{"formula": "a-InGaZnO₄", "case": "O atom (bonded to 4 In; 3.27 Å from the defect) at an O vacancy holding one H (charge +1; as H on metal; the missing O was bonded to 1 In, 1 Ga and 2 Zn; nearest metals Ga at 1.9 Å, In at 2.3 Å, Zn at 2.6 Å, Zn at 3.1 Å and In at 3.6 Å)", "xc": "HSE06 on r2SCAN geometries", "remark": "such values missed their lab check; a learned potential made the glass; includes a lasting rearrangement of the glass", "¹⁷O QCC (C_Q) [MHz]": -2.40}
{"formula": "non-crystalline In-Ga oxide of metal composition In:Ga = 3:1", "case": "O atom (bonded to 2 In and 1 Ga; 3.97 Å from the defect) at interstitial H (charge -1; as a hydroxyl; nearest metals In at 2.7 Å, In at 2.7 Å, In at 2.7 Å, In at 2.8 Å and In at 2.9 Å)", "xc": "DFT-r2SCAN", "remark": "such values missed their lab check; a learned potential made the glass; it may ionize in a larger cell; metals trap two of the electrons, and in HSE06 such forms are almost never as stable as charge +1", "¹⁷O QCC (C_Q) [MHz]": 5.83, "asymmetry ηQ of the quadrupole coupling tensor": 0.17}